## GeTi7 (P-6m2)
r2SCAN results
D_calc: 5.03 g/cm3
decomposition energy (negative if stable): 119 meV/atom
cohesive energy: 4.72 eV per atom
D(E_F): 0.57 per eV per atom

## MoNiO6Ti (P-1)
r2SCAN+U results
D_calc: 4.34 g/cm3
decomposition energy (negative if stable): 105 meV/atom